CdI2-type hafnium diselenide, freestanding sheet, 1 layer by HSE06 → computed bandgap 1.20 eV; vs experimental value: bulk HfSe2 (CdI2 type, P-3m1): band gap = 1.13 eV (indirect, optical absorption)